Computed values

Compound  Symmetry  Theory  Formation energy per atom [eV/atom]
BiCuMo2O8  P1  r2SCAN meta-GGA  -1.75
SnGe2Se6  C2/c, no. 15  r2SCAN+rVV10  -0.29
NbCuIn  I4mm, no. 107  r2SCAN meta-GGA  -0.01
Ni7PdPt4  P-1, no. 2  r2SCAN meta-GGA  -0.06